Calculated properties

1. ScSbSe2S [Pm, monoclinic]: BEEF-vdW formation enthalpy -1.02 eV/atom
2. Au3Ag5In4 [P3m1]: HSE D(E) averaged from about 0.4 eV below to about 0.4 eV above E_F 0.253 states/eV per atom